Task: estimate the r2SCAN+rVV10 result for a vacuum-separated Hf0.5Zr0.5O2 (011) slab containing 3 cation planes and constructed from the non-centrosymmetric orthorhombic structure (space group Pca2_1) (polar axis along c, alternating Hf and Zr planes, clean surfaces labeled by the as-cut polarization) (remark: not checked against measurements; the film left that phase as it relaxed, and what it became depends on the search).
Answer: mean bond length in cation layer 1 (counted from the polarization's positive face) 2.051 Å, mean bond length in cation layer 2 (counted from the polarization's positive face) 2.094 Å and mean bond length in cation layer 3 (counted from the polarization's positive face) 2.057 Å

Q: What does r2SCAN+rVV10 give for an antipolar o-ZrO2 (010) film (Pbca, freestanding, 6 cation layers thick) (Miller indices referred to a 10.1 × 5.3 × 5.1 Å cell, 5 H2O adsorbed per 51 Å² surface cell on each side) (remark: not checked against measurements)?
A: The mean bond length in cation layer 1 (counted from the surface, mean of both faces) is 2.146 Å, the mean bond length in cation layer 2 (counted from the surface, mean of both faces) is 2.151 Å and the mean bond length in cation layer 3 (counted from the surface, mean of both faces) is 2.151 Å.

Task: estimate the r2SCAN+rVV10 result for an antipolar o-HfO2 (010) film (Pbca, freestanding, 6 cation layers thick) (orientation referred to a 10.0 Å × 5.2 Å × 5.0 Å cell, in-plane strain εxx = εyy = +3%, uncovered faces) (remark: not checked against measurements).
Answer: mean bond length in cation layer 1 (counted from the surface, mean of both faces) 2.046 Å, mean bond length in cation layer 2 (counted from the surface, mean of both faces) 2.132 Å and mean bond length in cation layer 3 (counted from the surface, mean of both faces) 2.148 Å